DFT results

| Formula | Space group | Method | Computed smallest direct gap [eV] |
|---|---|---|---|
| barium scandium oxide (BaSc2O4) | C2/c | HSE06 | 5.60 |
| perovskite-type RbNbO3 | Amm2 | HSE06 | 4.66 |
| yttrium nickel fluoride (YNi2F7) | P21/c | r²SCAN+U | 4.79 |
| strontium calcium tungsten oxide (SrCaWO5) | P212121 | r2SCAN | 4.22 |